At the r²SCAN level, the FeGaGe(010) surface [No. 70] (6.4 Å film) shows a density of states within about 0.2 eV of the Fermi energy of 0.423 states/eV per atom, a spin polarization near the Fermi level of -34.20 % and a max. atomic spin moment m_s of 2.594 μB. At the BLYP level, the HfTa2Al2(100) surface [No. 127] (10.7 Å film) shows a density of states within about 0.2 eV of the Fermi energy of 0.974 states/eV per atom. According to SOGGA, the (110) surface of NiAu4Zn3 [P4/mmm] (11.1 Å film) has a density of states within about 0.2 eV of the Fermi energy of 0.401 states/eV per atom. According to r²SCAN, the ZrW4Mo5(110) surface [No. 123] (8.9 Å film) has a density of states within about 0.2 eV of the Fermi energy of 0.747 states/eV per atom. At the r2SCAN+rVV10 level, the (110) surface of ZrNiBi [F-43m] (11.0 Å film) shows a density of states within about 0.2 eV of the Fermi energy of 0.472 states/eV per atom. According to GGA-PBEsol, the Ta7Rh6(10-11) surface [No. 166] (8.8 Å film) has a density of states within about 0.2 eV of the Fermi energy of 1.148 states/eV per atom. According to r2SCAN+rVV10, the (010) surface of La2CoAg [P21/m] (11.1 Å film) has a density of states within about 0.2 eV of the Fermi energy of 0.874 states/eV per atom. At the LDA level, the (010) surface of Ca3Ga2Ge4 [C2/m] (6.1 Å film) (remark: doubtful: the cells may differ in a second way, such as a distortion that only some of them made, so their differences needn't come from the stated change) shows a density of states within about 0.2 eV of the Fermi energy of 0.429 states/eV per atom. At the rev-vdW-DF2 level, the NiAs-type CoS(10-10) surface (8.6 Å film) shows a density of states within about 0.2 eV of the Fermi energy of 0.974 states/eV per atom. At the mBEEF level, a sheet of Td-WTe2 (2 layers) shows a density of states within about 0.2 eV of the Fermi energy of 0.144 states/eV per atom. According to r²SCAN, the SrMgZn(001) surface [No. 129] (8.0 Å film) (remark: doubtful) has a density of states within about 0.2 eV of the Fermi energy of 0.794 states/eV per atom. According to GGA-PBEsol, Ti4W [No. 11] has a density of states within about 0.2 eV of the Fermi energy of 1.561 states/eV per atom. At the GGA-PBEsol level, the Ca5PdAg4(101) surface [No. 123] (10.6 Å film) shows a density of states within about 0.2 eV of the Fermi energy of 0.557 states/eV per atom. According to optPBE-vdW, HfTi2V2N5 [No. 139] has a density of states within about 0.2 eV of the Fermi energy of 0.574 states/eV per atom. According to GGA-PBEsol, a (100) film of SrPd4Si4 (about 8 Å thick (on the ordered crystal's own axes)) has a density of states within about 0.2 eV of the Fermi energy of 0.292 states/eV per atom. At the HSE level, Ba2AuCuAs2 [No. 187] shows a density of states within about 0.2 eV of the Fermi energy of 0.027 states/eV per atom. At the r2SCAN+SOC level, IrRh2Pt [R-3m] shows a density of states within about 0.2 eV of the Fermi energy of 1.240 states/eV per atom and an average v_F of 4.385 10⁵ m/s. According to vdW-DF2, the HfTiGe4(010) surface [No. 38] (3.7 Å film) has a density of states within about 0.2 eV of the Fermi energy of 0.847 states/eV per atom. At the HSE level, the Ta3Mo(100) surface [No. 129] (9.7 Å film) shows a density of states within about 0.2 eV of the Fermi energy of 0.856 states/eV per atom. According to r²SCAN, the Y5RhPd4(110) surface [No. 123] (9.8 Å film) has a density of states within about 0.2 eV of the Fermi energy of 0.592 states/eV per atom. At the LDA level, TiMnRh2 [P4/mmm] shows a density of states within about 0.2 eV of the Fermi energy of 0.438 states/eV per atom, an average v_F of 2.786 10⁵ m/s, a spin polarization near the Fermi level of 5.10 % and a max. atomic spin moment m_s of 3.672 μB. At the HSE level, the Mg2Zr2Zn(001) surface [No. 139] (10.3 Å film) shows a density of states within about 0.2 eV of the Fermi energy of 0.555 states/eV per atom. According to r²SCAN, a (010) film of PdNiSn (about 9 Å thick (on the ordered crystal's own axes)) has a density of states within about 0.2 eV of the Fermi energy of 0.563 states/eV per atom. At the HSE level, the RhNi2Te6(11-20) surface [No. 162] (6.7 Å film) shows a density of states within about 0.2 eV of the Fermi energy of 0.438 states/eV per atom. According to HSE, the NiCu5(11-20) surface [No. 164] (6.3 Å film) has a density of states within about 0.2 eV of the Fermi energy of 0.214 states/eV per atom, a spin polarization near the Fermi level of -2.98 % and a max. atomic spin moment m_s of 0.979 μB. At the HISS level, the V5Co(010) surface [No. 65] (18.3 Å film) shows a density of states within about 0.2 eV of the Fermi energy of 0.597 states/eV per atom. At the WC level, SrCuRhSb2 [P4/nmm] shows a density of states within about 0.2 eV of the Fermi energy of 0.452 states/eV per atom. At the HSE level, a (100) film of Sc4TiAs5 (about 8 Å thick ({310} on the underlying cubic axes), with Hf for the outermost Sc) shows a density of states within about 0.2 eV of the Fermi energy of 0.411 states/eV per atom. At the r²SCAN level, the (11-20) surface of UPt2Sn [P63/mmc] (6.2 Å film) (remark: doubtful) shows a density of states within about 0.2 eV of the Fermi energy of 0.775 states/eV per atom, a spin polarization near the Fermi level of -3.29 % and a max. atomic spin moment m_s of 2.507 μB. At the AM05 level, BaLa2Co [No. 164] shows a density of states within about 0.2 eV of the Fermi energy of 1.045 states/eV per atom and an average v_F of 2.548 10⁵ m/s. According to HSE, the (100) surface of CaAu2Si2 [I4/mmm] (6.5 Å film) (remark: doubtful) has a density of states within about 0.2 eV of the Fermi energy of 0.234 states/eV per atom. According to r2SCAN+rVV10, Pd3Te2 [No. 155] has a density of states within about 0.2 eV of the Fermi energy of 0.325 states/eV per atom.